DFT results

[ωB97M-V//ωB97X-D3(BJ)] product complex of the gas-phase protolysis Rh(acac)(cod) + N2H4 → Rh(NH2NH)(cod) + Hacac, singlet; Hacac: acetylacetone (enol), acac: acetylacetonate, cod: 1,5-cyclooctadiene (remark: not checked against measurements): relative enthalpy ΔH at 298 K (isolated reactants taken as zero) = 65.3 kJ mol⁻¹
[scalar-relativistic LDA] pair of neutral Si and Ni atoms in vacuum, lowest-energy state found, zero impact parameter, as a function of c.m. collision energy (remark: not checked against measurements): minimum internuclear distance at a collision energy of 1000 eV = 0.456 Å, minimum internuclear distance at a collision energy of 3000 eV = 0.3035 Å
[rev-vdW-DF2//r²SCAN+rVV10] initially bare Pd(111), after adsorbing 5.1 H per nm², reaction 1/2 H2(g) → H(surface), 0.79 nm² cell (remark: r2SCAN+rVV10 missed its lab check; its electronic state is in doubt; r2SCAN+rVV10's magnetism here may be an artefact): avg. reaction energy, zero to current coverage = -0.54 eV, average reaction energy from 3.8 per nm² to this coverage = -0.54 eV
[r²SCAN+rVV10] freestanding HfO2 membrane with (110) faces and 6 cation layers, derived from the centrosymmetric Pbcn polymorph, pristine surface, indexed using lattice parameters 4.9, 5.7 and 5.2 Å (remark: not checked against measurements): cation-plane spacing d(1–2), numbered from the outermost plane, mean of top and bottom = 3.700 Å, cation-plane spacing d(2–3), numbered from the outermost plane, mean of top and bottom = 3.705 Å, cation-plane spacing d(3–4), numbered from the outermost plane, mean of top and bottom = 3.711 Å
[r²SCAN+rVV10//rev-vdW-DF2] the reaction SiF2N(CH3)2* → SiFN(CH3)2* + F* on Ni/Si-terminated NiSi(111) (remark: the same calculation in rev-vdW-DF2 missed its lab check; no saddle, as the path falls straight to the products): forward barrier on the proposed reaction coordinate, measured from the adsorbed reactant = 0.88 eV
[HSE06 on r²SCAN+rVV10 geometries] polar orthorhombic HfO2 with Ce substituting for 12.5% of the cations, σ = 0, Hf28Ce4O64 SQS (one configuration), lowest path found for P reversal of 32 f.u., no constraint on the path: calculated energy gap (at the transition state) = 4.0 eV
[r²SCAN+rVV10] α-cristobalite SiO2(101) terminated by 4.9 non-geminal single silanol groups per nm², reaction O-SiCl3* + NH3 → O-SiCl2(NH2)* + HCl (co-reactant's ligand exchange; following O-H* + SiCl4 → O-SiCl3* + HCl; the grafted Si is bonded to one O of the surface), 1.63 nm² slab cell (remark: that state lies past the path's highest saddle): zero-point vibrational contribution to ΔE_ads in the pre-reaction state = 0.17 eV
[transition-state theory on rev-vdW-DF2//r²SCAN+rVV10] TiN(100) (clean surface), reaction Ru(dmbd)(CO)3 → Ru(dmbd)(CO)2* + CO* (Ru(dmbd)(CO)3 = tricarbonyl(2,3-dimethylbutadiene)ruthenium) at a full inhibitor layer of ethanol (bound by EtOH → C2H5O* + ½ H2; 6.7 per nm²), 10 Pa gas pressure, 1.78 nm² cell (remark: not checked against measurements; an unconfirmed saddle; with estimated vibrations): Arrhenius parameter Ea for the rate constant from the adsorbed state at 250 °C = 2.10 eV, log10 of the rate constant from the adsorbed state in s⁻¹ at 250 °C = -8.4, decadic logarithm of the reverse reaction rate constant, k in s⁻¹, at 250 °C = 6.8, log10 of forward reaction events per site per second at 250 °C, disregarding the reverse reaction = -20.2
[r2SCAN meta-GGA] amorphous mixed oxide of indium, gallium and zinc in the atomic proportions 10:1:1, O atom (neighbours In at 2.11 Å (which has 5 O), In at 2.12 Å (6 O), In at 2.14 Å (6 O); 2.59 Å from the defect) at interstitial H (charge -1; as H on metal; nearest metals Zn at 1.8 Å, In at 2.0 Å, In at 2.1 Å, Zn at 3.2 Å and In at 3.3 Å) (remark: such values missed their lab check; a learned potential made the glass; usually not the lowest form at this charge): nuclear quadrupole coupling constant C_Q of ¹⁷O = 3.09 MHz, ηQ = 0.71
[rev-vdW-DF2] CH3N/NiAl(110) with mixed Al/Ni termination: Bader charge on the adsorbate (net) = -1.32 e, adsorption-induced work function shift Δφ for a surface area of 0.94 nm² per adsorbate = -0.35 eV, largest harmonic frequency of the adsorbed species = 2974 cm-1
[r²SCAN+rVV10] zinc blende AlN with Zn on 4.17% of the cation sites and V on 2.08% of the cation sites, stress-free, one quasi-random Al45Zn2VN48 cell (remark: not checked against measurements): lattice parameter a = 4.377 Å
[ωB97M-V//PBE0-D3(BJ)] gas-phase reaction ZnMe(OMe) → ZnHMe + HCHO (remark: not checked against measurements): Δ‡H at 298 K (one step) = 154.6 kJ mol⁻¹, Δ‡G (one step, 298 K, 1 bar) = 159 kJ mol⁻¹, Δ‡G (one step, 500 K, 1 bar) = 161 kJ mol⁻¹, Δ‡G (one step, 700 K, 1 bar) = 162 kJ mol⁻¹
[HSE06 hybrid DFT] oxygen vacancy in amorphous In–Ga–Zn–O (In:Ga:Zn = 1:4:1), O coordination 1 In + 2 Ga, mean of 8 sites (remark: a learned potential made the glass; not checked against measurements): Ea,min (single vacancy hop, q = +2) = 0.68 eV
[HSE06 hybrid DFT] fluorite CaF2, W-on-Ca substitution, using elemental reference phases for the atomic chemical potentials (remark: a hybrid suits this metal reservoir poorly; not checked against measurements): midgap formation energy = 6.44 eV, equilibrium charge state for a mid-gap Fermi level = 2 e, formation energy at the VBM for charge state +4 = -7.96 eV, formation energy at the VBM for charge state +3 = -6.26 eV, formation energy at the VBM for charge state +2 = -3.00 eV, formation energy at the VBM for charge state +1 = 2.76 eV
[r2SCAN meta-GGA] O interstitial in amorphous In-Ga-O (In:Ga = 1:2), charge 0, as a peroxide ion, with O bonded to Ga at 2.00 Å, In at 2.27 Å, and O bonded to Ga at 1.91 Å, Ga at 2.02 Å (remark: a learned potential made the glass): length of the O-O bond = 1.458 Å, highest harmonic frequency from a partial Hessian of the defect atoms only = 939 cm-1, mean Bader atomic charge QB of the specified O atoms = -0.72 e
[r²SCAN+rVV10 on rev-vdW-DF2 geometries] one Ca atom on defect-free freestanding single-layer 1H-TaS2 (remark: not checked against measurements; noisy, as this method makes the sheet falsely magnetic): energy barrier for passing through the monolayer from the landing site = 5.49 eV